At the PBEsol level, PdNi₄ (I4/m, no. 87) (remark: without LO-TO splitting) shows a top zone-centre optical mode of 264 cm⁻¹.

According to MACE-MPA-0 (machine-learned potential), LaY₃Ag₂ (P4/mmm, no. 123) (remark: without LO-TO splitting) has a top zone-centre optical mode of 117 cm⁻¹.

At the EAM (force field) level, TiAg2 (P6/mmm) (remark: without LO-TO splitting) shows a top zone-centre optical mode of 178 cm⁻¹.

At the PBEsol level, BaNiCu₂ (R3̄m, no. 166) (remark: without LO-TO splitting) shows a top zone-centre optical mode of 244 cm⁻¹.

At the PBEsol level, VMo₄ (R3̄m, no. 166) (remark: without LO-TO splitting) shows a top zone-centre optical mode of 272 cm⁻¹.

According to PET-OMAD-S (machine-learned potential), Y₅RuCu₄ (P4/mmm, no. 123) (remark: without LO-TO splitting) has a top zone-centre optical mode of 195 cm⁻¹.

According to PBEsol, FeCoPt (P-6m2) (remark: without LO-TO splitting) has a top zone-centre optical mode of 292 cm⁻¹.

At the MACE-MPA-0 (machine-learned potential) level, Sc₅SiS₅ (C2/m, no. 12) (remark: without LO-TO splitting) shows a top zone-centre optical mode of 353 cm⁻¹.

At the PBEsol level, SrCa₃Ge₂ (Pmc2₁, no. 26) (remark: without LO-TO splitting) shows a top zone-centre optical mode of 215 cm⁻¹.

At the rVV10 level, InSbSe₃ (Cmc2₁, no. 36) (remark: without LO-TO splitting) shows a top zone-centre optical mode of 205 cm⁻¹.

According to CHGNet 0.3.0 (machine-learned potential), CaNiO₃ (I4/mcm, no. 140) (remark: without LO-TO splitting) has a top zone-centre optical mode of 476 cm⁻¹.

At the PBEsol level, YPdAs (P6₃mc, no. 186) (remark: without LO-TO splitting) shows a top zone-centre optical mode of 220 cm⁻¹.

According to MACE-MPA-0 (machine-learned potential), LaAu₂GaSn (P4/nmm, no. 129) (remark: without LO-TO splitting) has a top zone-centre optical mode of 188 cm⁻¹.

At the rVV10 level, WMoSSe₃ (P2₁/m, no. 11) (remark: without LO-TO splitting) shows a top zone-centre optical mode of 385 cm⁻¹.

At the optB88-vdW level, GeSSe (Pmm2, no. 25) (remark: doubtful: it relaxed to a cell whose proportions differ from the given one's by over 8%; without LO-TO splitting) shows a top zone-centre optical mode of 378 cm⁻¹.

According to MACE-MPA-0 (machine-learned potential), Ti₃IrRh₂ (P4/mmm, no. 123) (remark: without LO-TO splitting) has a top zone-centre optical mode of 246 cm⁻¹.

At the PBEsol level, Sc₃SnO (P4/mbm, no. 127) (remark: without LO-TO splitting) shows a top zone-centre optical mode of 438 cm⁻¹.

At the PBEsol level, La₅NS₄ (I4/mmm, no. 139) (remark: without LO-TO splitting) shows a top zone-centre optical mode of 303 cm⁻¹.

According to MACE-MPA-0 (machine-learned potential), WRh₃ (I4/mmm, no. 139) (remark: without LO-TO splitting) has a top zone-centre optical mode of 210 cm⁻¹.

At the PET-OMat-S (machine-learned potential) level, V₃Cu₂ (I4/mmm, no. 139) (remark: without LO-TO splitting) shows a top zone-centre optical mode of 301 cm⁻¹.

At the MACE-MPA-0 (machine-learned potential) level, mu-Nb₇Fe₆ (remark: without LO-TO splitting) shows a top zone-centre optical mode of 275 cm⁻¹.

At the EAM (force field) level, Mg4Zr5 (I4/mmm) (remark: without LO-TO splitting) shows a top zone-centre optical mode of 321 cm⁻¹.

At the PET-OMAD-S (machine-learned potential) level, Al₃BP₃As (Pmm2, no. 25) (remark: without LO-TO splitting) shows a top zone-centre optical mode of 620 cm⁻¹.

At the PBEsol level, Zr₂RuGa₃ (P6₃/mmc, no. 194) (remark: without LO-TO splitting) shows a top zone-centre optical mode of 309 cm⁻¹.

According to PBEsol, IrCo₄Al₅ (P4/mmm, no. 123) (remark: without LO-TO splitting) has a top zone-centre optical mode of 430 cm⁻¹.

At the PET-OMAD-S+D3(BJ) (machine-learned potential) level, Al5PSb4 (R3m) (remark: without LO-TO splitting) shows a top zone-centre optical mode of 424 cm⁻¹.

At the PET-OMAD-S (machine-learned potential) level, Y₆Rh₅Cu (Cmmm, no. 65) (remark: without LO-TO splitting) shows a top zone-centre optical mode of 203 cm⁻¹.

According to PET-OMat-S (machine-learned potential), Ag₄CuS₂ (R3̄m, no. 166) (remark: without LO-TO splitting) has a top zone-centre optical mode of 287 cm⁻¹.

At the PBEsol level, LaV₆Sn₆ (P6/mmm, no. 191) (remark: without LO-TO splitting) shows a top zone-centre optical mode of 306 cm⁻¹.

According to PET-OMAD-S (machine-learned potential), Mo5Ir4Rh (P4/mmm) (remark: without LO-TO splitting) has a top zone-centre optical mode of 247 cm⁻¹.

According to MACE-MPA-0 (machine-learned potential), Hf₅In₂ (C2/m, no. 12) (remark: without LO-TO splitting) has a top zone-centre optical mode of 131 cm⁻¹.

At the PET-OMat-S (machine-learned potential) level, MnRhP (Pnma, no. 62) (remark: without LO-TO splitting) shows a top zone-centre optical mode of 430 cm⁻¹.